Simulation summary

Calculations on HfO2:Gd (Pca2₁, 6.25% cation-site substitution, 1.56% of O sites vacant for charge balance) (uniform cation-plane-crossing switching path through Pbcm (oxygen crosses), (001) film, ε_biax = 0%, one quasirandom Hf30Gd2O63 cell) with r²SCAN (remark: not checked against measurements) yield a polarization reversal barrier of 173.7 meV per formula unit, a ΔE(reversed − initial), same dopant site occupancy of 3.9 meV per formula unit and a P_sp (half the switching charge along c) of 68.3 μC cm⁻². Calculations on one excess Zr atom in hydrogenated a-SiN at 20 at.% H (q = +3 e, Fermi level in mid-gap, arithmetic mean over the global-minimum sites of the cells) with r²SCAN (remark: not checked against measurements; the glass is a bond-switching model) yield an E_sol (ref. bulk Zr) of 2.37 eV and a solution energy relative to an isolated Zr atom of -3.29 eV. With DLPNO-CCSD(T)/CBS//B3LYP-D4 plus ωB97M-V/SMD solvation, we obtain for the aq. reaction producing SiF(OH)2(OCH3) + H2O from SiF(OH)2(CH3) + H2O2 (solutes in molecular (undissociated) form, 1 M in pure water, implicit solvation only) (remark: checked against only a few measurements) a reaction free energy at 25 °C of -331.5 kJ/mol. With r²SCAN on HSE06 geometries, we obtain for Pd on Ga's site in wurtzite GaN in P63mc (charge +1, spin 1, about C3v symmetry, nucleus: N with 3 Ga at 1.94 to 1.98 Å and 1 Pd at 2.06 Å, 2.06 Å from the atom with the most spin, mean of 3 alike) (remark: in a test radical the isotropic part was over 25% off the all-electron value) a ¹⁴N isotropic hyperfine coupling constant of 17.8 MHz and a ¹⁴N dipolar HFCC A_dip (A∥ = A_iso + 2A_dip) of 6.55 MHz.